Computed values

| compound | method | remark | ΔE (surface-bond-breaking vs lowest-energy intact configuration) [eV] |
|---|---|---|---|
| a 6-atom Ir cluster on α-cristobalite SiO2(101) with 2.4 OSiMe3 and 2.4 OH per nm² | r2SCAN+rVV10 | this method missed its lab check; reactions weren't searched for, so a lower one may exist | -0.13 |